Computed values

Task: estimate the rev-vdW-DF2 result for tetragonal ordered CdTe0.5Se0.5 in P4/mmm, tetragonal.
Answer: elastic Debye temperature θD 214.0 K

Task: estimate the DFT-LDA result for B2TaNbO8 in I-4m2.
Answer: elastic Debye temperature θD 802.7 K